Within HSE, a neutral O vacancy (site 4 of 7) in H₂Ti₆O₁₃ in C2/m, No. 12 (relative to the pure elements, supercell of 42 atoms) (remark: doubtful: the cell isn't fully relaxed) is found to have a defect formation energy of 5.07 eV. Within HSE, neutral O at an interstitial site in Zr₃C₂Si in P6₃/mmc, No. 194 (relative to the pure elements, supercell of 36 atoms) (remark: doubtful: it includes the strain energy of another functional's geometry) is found to have a defect formation energy of -2.99 eV. A neutral Ir antisite on the Ta site in ZrTa₂Ir₂Ga₂ in R3̄m, No. 166 (relative to the pure elements, supercell of 28 atoms) was studied in r²SCAN, where its defect formation energy equals 0.09 eV. A neutral Zn-on-Mg antisite in Mg3ZnO4 in P-43m (32-atom cell, from the pure elements) was studied in LDA, where its defect formation energy equals 2.24 eV. Neutral interstitial H in BaMgAsH in P4/nmm, No. 129 (relative to the pure elements, supercell of 32 atoms) was studied in LDA (remark: doubtful: it includes the strain energy of another functional's geometry), where its defect formation energy equals 0.97 eV. Within SevenNet-0 (machine-learned potential), a neutral Al vacancy (next to 1 As and 3 P) in Ga₂AlP₂As in P3m1, No. 156 (relative to the pure elements, supercell of 36 atoms) is found to have a defect formation energy of 3.26 eV. Within GGA-PBEsol, a neutral Pt vacancy (next to 4 Si, 1 Ti and 3 Zr) in ordered Zr₀.₅Ti₀.₅PtSi in R3m, No. 160 (relative to the pure elements, supercell of 24 atoms) is found to have a defect formation energy of 2.61 eV. A neutral vanadium vacancy in Ti₂VCN₂ in I4mm, No. 107 (relative to the pure elements, supercell of 30 atoms) was studied in PET-OMAD-S (machine-learned potential), where its defect formation energy equals 2.66 eV. Within LDA, a neutral Ge vacancy (next to 2 Ge and 2 Si) in Si₃Ge₂Sn in P1, No. 1 (relative to the pure elements, supercell of 48 atoms) (remark: doubtful: it includes the strain energy of another functional's geometry) is found to have a defect formation energy of 1.39 eV. A neutral Ag-on-Al antisite in Ca5Ag2Al in Fmmm (32-atom cell, from the pure elements) was studied in HSE (remark: doubtful: it includes the strain energy of another functional's geometry), where its defect formation energy equals -0.06 eV. Within PET-OMat-S (machine-learned potential), neutral N at an interstitial site in Sr₄Ca₃Au₂ in C2/m, No. 12 (relative to the pure elements, supercell of 27 atoms) is found to have a defect formation energy of -1.52 eV. A neutral Mn-on-Ge antisite (10-fold site) in Mn12Ge5 in R32 (34-atom cell, Mn-rich) was studied in r2SCAN+rVV10 (remark: doubtful: it includes the strain energy of another functional's geometry), where its defect formation energy equals 1.30 eV.